Computed values

## YPd6Sb4 (yttrium palladium antimonide) [P-6m2], neutral Va_Sb (6-fold site), 33-atom cell
DFT (r2SCAN) results
mean outward NN displacement Δr around the defect: -0.228 Å
largest displacement magnitude among host-lattice atoms: 0.936 Å